Compound & Case & Method & Remark & Bader charge of the reacting N atom at the transition state [e] & Bader charge of the reacting Si atom at the transition state [e] & Bader charge of the reacting Cl atom at the transition state [e] \\
\hline
a-Si$_{3}$N$_{4}$ surface bearing 4.3 NH$_{2}$ groups and 4.3 NH groups per nm² & reaction SiMe2Cl2 → SiC2H6Cl* + Cl* (SiMe2Cl2 = dichlorodimethylsilane), slab cell with a surface area of 1.16 nm² & r2SCAN+rVV10 & one patch of a glass that a learned potential made; the slab has a lower form & -1.62 & 2.91 & -0.79 \\